{"compound": "2H-TaS2", "space_group": "P63/mmc", "system": "Cd substituting for Ta, 1 in 8", "method": "r2SCAN-L", "remark": "doubtful: the cells may differ in a second way, such as a distortion that only some of them made, so their differences needn't come from the stated change", "density of states within about 0.4 eV of the Fermi level [states/eV per atom]": 0.546}
{"compound": "F6PtRb", "space_group": "#166", "method": "BLYP", "density of states within about 0.4 eV of the Fermi level [states/eV per atom]": 0.924}
{"compound": "Ge2NiPdPt2", "space_group": "#156", "system": "Au_Pt (next to 4 Ge, 3 Pd and 3 Pt), substitution level 1/12", "method": "r2SCAN", "density of states within about 0.4 eV of the Fermi level [states/eV per atom]": 0.330}
{"compound": "In4Ga2P3Sb3", "space_group": "P1", "system": "neutral In vacancy (site 4 of 4), 36-atom cell", "method": "HSE06", "density of states within about 0.4 eV of the Fermi level [states/eV per atom]": 0.191}
{"compound": "BaC2Fe2", "space_group": "#139", "system": "Mn_Fe, substitution level 1/10", "method": "BLYP", "density of states within about 0.4 eV of the Fermi level [states/eV per atom]": 0.780}
{"compound": "Hf5IrNi2", "space_group": "Fmmm", "method": "SG4", "density of states within about 0.4 eV of the Fermi level [states/eV per atom]": 0.995}
{"compound": "Au3Ca2Y", "space_group": "#65", "system": "Au_Y⁰, simulation box of 24 atoms", "method": "MS-B86bl", "density of states within about 0.4 eV of the Fermi level [states/eV per atom]": 0.575}
{"compound": "N2YZr", "space_group": "#123", "system": "Ti_Y, substitution level 1/8", "method": "r2SCAN+SOC", "density of states within about 0.4 eV of the Fermi level [states/eV per atom]": 0.256}
{"compound": "ThSi2-type Si2Y", "space_group": "#141", "system": "La_Y, substitution level 1/10", "method": "rev-vdW-DF2", "density of states within about 0.4 eV of the Fermi level [states/eV per atom]": 0.451}
{"compound": "C4Si2Ti5W", "space_group": "#156", "system": "Vac_Ti⁰ (site 5 of 5), simulation box of 48 atoms", "method": "GAM", "density of states within about 0.4 eV of the Fermi level [states/eV per atom]": 0.328}
{"compound": "CsCl-type CoTi", "method": "WC", "density of states within about 0.4 eV of the Fermi level [states/eV per atom]": 1.161, "spin polarisation near the Fermi level [%]": 10.49, "largest spin moment on one atom [μB]": 0.707}
{"compound": "HfNb2TiO8", "space_group": "Pm", "system": "F substituting for O (site 1 of 8), 1 in 16", "method": "PBEsol", "density of states within about 0.4 eV of the Fermi level [states/eV per atom]": 0.316}